{"compound": "hexagonal TaNiCu(11-20)", "space_group": "P-6m2", "system": "slab thickness = 8.3 Å", "method": "DFT-PBEsol", "average DOS within approximately ±0.2 eV of the Fermi level [states/eV per atom]": 0.946}